DFT results

Within RPA on RPBE's orbitals, for r2SCAN's lowest face, rock-salt LaSb [Fm-3m] is found to have a surface energy γ (RPA) of 0.67 J/m2.

Within r2SCAN+rVV10, RbSbS₃ [P2₁] is found to have a density ρ of 3.44 g/cm3, a ΔE vs. competing phases of 40 meV/atom and a cohesive energy of 3.23 eV per atom.